Compound	System	Method	Remark	Result
interstitial O near the a-Al2O3/a-In3GaZn2O8 interface	in a-Al2O3 2.2 Å from interface 1, nearest neighbours 1 Al + 1 In + 1 O when q = +2, 2 Al + 1 In when q = -2	TASK	one site in one model; one charge is only metastable; the same calculation in HSE06 missed its lab check	thermodynamic transition level ε(+2/+1) relative to the valence band maximum of amorphous In3GaZn2O8 -1.44 eV
metal-insulator-metal structure with Ru(0001) electrodes and an amorphous Al2O3 dielectric	model's 2 Ru atoms bonded to eight Ru and one O in the electrode in a stack	PBEsol on r²SCAN geometries	atoms' shifts narrowly missed their lab check; one small model of the interface; the stack has a lower, rebuilt form	mean initial-state Ru 3d binding energy shift relative to the electrode-interior average -0.10 eV; minimum Ru 3d initial-state CLS with respect to the average line position in the electrode interior -0.18 eV; maximum initial-state ΔEB(Ru 3d) relative to the mean EB inside the electrode -0.03 eV